First-principles data

## Nb/1T-PtSe2 monolayer with one upper-face Se monovacancy (one Nb atom, no substrate), where it lands from above
r2SCAN+rVV10 results
net atomic charge of Nb from Bader analysis: 1.37 e
local magnetic moment on the Nb atom from Hirshfeld partitioning: 0.97 μB
total spin moment of the cell: 1 μB
minimum Nb–Pt distance: 2.46 Å

## surface step MoHO2Br* + H* → MoO2Br* + H2* on the (110) face of molybdenum
RPBE//rev-vdW-DF2 results
remark: this method puts whole depositions too far uphill
ΔE_rxn (species adsorbed separately): 0.71 eV

## amorphous Ga-Zn mixed oxide with a molar Ga-to-Zn ratio of 1:2, Zn atom (bonded to 4 O; 3.15 Å from the defect) at an O vacancy (charge 0; the missing O was bonded to 1 Ga and 3 Zn; nearest metals Zn at 1.5 Å, Ga at 1.7 Å, Zn at 2.0 Å, Zn at 3.1 Å and Zn at 3.2 Å)
DFT-r2SCAN results
remark: such values missed their lab check; a learned potential made the glass
⁶⁷Zn quadrupolar coupling constant C_Q: -24.9 MHz
electric field gradient asymmetry parameter: 0.69

## 2×1-reconstructed Si(001) with unrebonded SB steps, otherwise H-terminated, reaction SiH2(g) → SiH2* (addition to dangling bonds; the Si atom bridges the two sites) at two neighbouring atoms of a step's edge (bare Si and bare Si), 4.73 nm² cell
r2SCAN+rVV10 results
remark: this method missed its lab check on barriers; a barrierless path may exist; a spin crossing wasn't calculated
Ea,rev: 1.32 eV

## germanium (Fd-3m), Al substituting for Ge at the 30° Shockley partial, Burgers vector 1/6⟨112⟩, line along ⟨110⟩, glide plane (111), core structure: glide set, with its core atoms paired along the line, one defect per 16.1 Å of line
DFT-r2SCAN results
dNN(Al) at the dislocation core, q = -1: 2.43 Å
net atomic charge of Al at the dislocation core from Löwdin population analysis, charge state -1: 0.16 e
core-centre distance of the minimum-energy site, charge -1: 3.3 Å
percentage excess in Voronoi volume, in the pristine core, at its preferred site in charge state -1: 5.8 %

## gaseous BCl3, name: boron trichloride
ωB97X-D3(BJ) results
harm. freq. (mode 1/6, ascending): 255 cm-1
harm. freq. (mode 2/6, ascending): 255 cm-1
harm. freq. (mode 3/6, ascending): 462 cm-1
harm. freq. (mode 4/6, ascending): 481 cm-1
harm. freq. (mode 5/6, ascending): 988 cm-1
harm. freq. (mode 6/6, ascending): 988 cm-1

## a-SiO2 between two TiN(001) contacts (1.7 extra O/nm²), O atom (bonded to 2 Si at 1.71 Å and 1 Ti at 2.19 Å; 2.1 Å into the amorphous SiO2 from the electrode's outer plane) in a stack
PBEsol ΔSCF on r2SCAN geometries results
remark: atoms' shifts narrowly missed their lab check; one small model of the interface; the oxide's binding energies are probably too high
oxygen 1s photoelectron binding energy Eb below the Fermi level, calibrated to one experimental reference line: 532.61 eV

## pseudomorphic Ta on bare θ-TaN(0001), ending in Ta, 1 monolayer
r2SCAN+rVV10 results
remark: the slab's magnetism may be an artefact
WF: 5.12 eV
shortest bond from the contact layer to a substrate Ta atom: 2.80 Å
Bader atomic charge averaged over the first layer: -0.06 e
surface-layer spin moment per atom, magnitude, from Hirshfeld analysis: 0.00 μB
top-layer εd relative to EF: 1.24 eV